Compound, Space group, Case, Functional, Result
RbCuTe3, "C2/c, No. 15", "(001) facet, 3.8-Å-thick slab", optB88-vdW, IP 4.85 eV
Ir4In3Sn3, "P2/m, No. 10", -, HISS, calculated bandgap energy 0.00 eV
Fe5CoNi4, "P4/m, No. 83", "(110) facet, 7.9-Å-thick slab", HISS, calculated bandgap energy 0.00 eV
SrRuFeGe2, "I-4m2, No. 119", "Ga_Ge, 25% Ga doping", DFT-PBEsol, "near-Fermi-level density of states (DOS, window half-width ≈ 0.4 eV) 0.744 states/eV per atom; spin polarization around the Fermi energy -41.13 %; net spin magnetic moment per cell 3.827 μ_B; highest spin moment of any atom 2.023 μ_B"